Simulation summary

compound	space group	system	theory	remark	result
Ru5PdGa6	Immm	-	PBEsol	-	atomic volume 13.5 Å^3/atom
RaI2Br2	#1	-	HSE06	doubtful: it includes the strain energy of another functional's geometry	ΔEf -1.37 eV per atom
SnInAg5	#15	mercury-for-indium substitution (Hg_{In}), 1 in 4	HSE06	-	DOS within ~0.4 eV of EF 0.229 states/eV per atom
V2Sn	I4/mmm	(101) surface, 15.2 Å film	LDA	-	electron work function 3.84 eV
VTaHfC2	#160	-	rMS-RPBEl	-	DOS within ~0.4 eV of EF 0.439 states/eV per atom
LaPt4CuGa2	R-3m	Zn substituting for Ga, 25% Zn	HSE06	-	DOS within ~0.4 eV of EF 0.347 states/eV per atom
AlW	#129	(0 0 1)-oriented surface, 11.6 Å film	PBEsol	-	computed band gap 0.00 eV
UCuSb	P63/mmc	Y substituting for U, 1 in 12	LDA	-	DOS within ~0.4 eV of EF 1.652 states/eV per atom; DOS spin polarization near EF 25.69 %; total magnetization of the cell 18.59 μB; largest local magnetic moment (spin contribution) 1.888 μB
Fe3La2	#164	(10-10)-oriented surface, 7.0 Å film	PBEsol	-	DOS within ~0.2 eV of EF 1.185 states/eV per atom; DOS spin polarization near EF 20.37 %; largest local magnetic moment (spin contribution) 1.720 μB
MoSi2-type Au2Al	I4/mmm	-	SOGGA11	-	DOS within ~0.4 eV of EF 0.239 states/eV per atom
ScHfCuGa	F-43m	-	vdW-DF	-	total magnetic moment per atom 0.00 μ_B/atom
Mo3Ti3Ge2Si	#157	neutral molybdenum vacancy (V_{Mo}), 27-atom cell, from the pure elements	OFR2	doubtful: it includes the strain energy of another functional's geometry	ΔEf 1.46 eV
sodalite-type Al6Cd4O12Te	-	neutral cadmium self-interstitial (Cd_{i}), 46-atom cell, from the pure elements	HSE06	doubtful: it includes the strain energy of another functional's geometry	ΔEf 2.67 eV
LaCoAl	Pbcm	Ir substituting for Co, 1 in 8	r2SCAN-L	doubtful: it includes the strain energy of another functional's geometry	substitution energy -1.52 eV
Zn2SrCs2S4	#12	-	r²SCAN	-	ΔEf -1.49 eV per atom
Y5La3S8	#166	phosphorus-for-sulfur substitution (P_{S}) (next to 2 La and 4 Y), 1 in 16	HSE06	-	DOS within ~0.4 eV of EF 0.391 states/eV per atom
HgSe	#31	(1 0 0)-oriented surface, 15.8 Å film	PET-OMAD-S (machine-learned potential)	-	surface energy -0.06 J/m2
Mo3SnS7Te	P3m1	-	r2SCAN+rVV10	-	DOS within ~0.4 eV of EF 0.081 states/eV per atom
Ag3RbSe2	#164	arsenic-for-selenium substitution (As_{Se}), 1 in 12	HSE06	doubtful: a hybrid seldom loses a moment, so this one has probably kept a false state from its start	computed largest eigenvalue gap in the neighborhood of the Fermi level 2.181 eV; computed highest occupied to lowest unoccupied eigenvalue gap 0.000 eV; total magnetization of the cell 0.000 μB; largest local magnetic moment (spin contribution) 0.000 μB
BaCaCdAsBi	#36	(1 0 0)-oriented surface, 4.6 Å film	SG4	-	EA 1.87 eV
HfZr3S8	R-3m	sheet, 2 layers	r2SCAN+D3(BJ)	-	valence band maximum below the vacuum level 6.74 eV
Ba2AuIn3Al4	P-4m2	neutral N interstitial, 30-atom cell	r2SCAN+D4	-	DOS within ~0.4 eV of EF 0.328 states/eV per atom
Pd2PtCo3	#12	(1 0 0)-oriented surface, 5.5 Å film	r2SCAN+rVV10	-	electron work function 4.69 eV
Au2Sb	#194	-	r2SCAN+SOC	-	ΔEf 0.03 eV per atom
Al2Zn2Au5	#12	(0 0 1)-oriented surface, 10.4 Å film	HSE06	-	DOS within ~0.2 eV of EF 0.215 states/eV per atom
InPdMg3	#12	-	r2SCAN+rVV10	-	computed band gap 0.00 eV
CoFe5Ti7	#8	-	r²SCAN	doubtful	total magnetic moment per atom 0.47 μ_B/atom
Y6SbP2S3	#2	chlorine-for-sulfur substitution (Cl_{S}) (site 2 of 2), 1 in 9	rev-vdW-DF2	-	DOS within ~0.4 eV of EF 0.338 states/eV per atom
SnAu2Sr3	#123	-	PET-OMat-S (machine-learned potential)	without LO-TO splitting	ω_max(Γ) 128 cm-1
AlFe3	#225	gold-for-iron substitution (Au_{Fe}) (next to 8 Fe), 1 in 24	r2SCAN+rVV10	doubtful	total magnetization of the cell 57.13 μB
GaCd2AgS4	#31	platinum-for-silver substitution (Pt_{Ag}), 1 in 4	PBEsol	-	total magnetization of the cell 1 μB; largest local magnetic moment (spin contribution) 0.384 μB
Au2MnMg	#123	(1 1 0)-oriented surface, 4.5 Å film	PBEsol+SOC	-	total magnetic moment per atom 1.10 μ_B/atom